Computed values

With optB86b-vdW, we obtain for a bilayer of PtSSe (Se-Pt-S from the bottom) on H-MoTe2 midway between AbA BcA and AbA CaB stacking (sites lettered from the bottom, anions in capitals, strained to a common lattice) (remark: not checked against measurements; sensitive to the choice of valence shells) a ΔE relative to AbA BcA stacking of 23.29 meV per unit cell and an interlayer gap Δz between the interfacial atomic planes of 3.356 Å.